Calculated properties

| Formula | Symmetry | Method | Result |
|---|---|---|---|
| Al1 N1 O1 Zn1 | No. 109 | r2SCANh | calculated direct gap Eg^dir 4.33 eV; crystal density 5.58 g/cc; decomposition energy ΔEd (compound minus competing phases) 201 meV per atom |
| Au1 In1 O2 | No. 166 | HSE06 hybrid DFT | calculated direct gap Eg^dir 2.50 eV; bandgap calculated with spin–orbit coupling (SOC) 0.99 eV; crystal density 9.68 g/cc; decomposition energy ΔEd (compound minus competing phases) 23 meV per atom |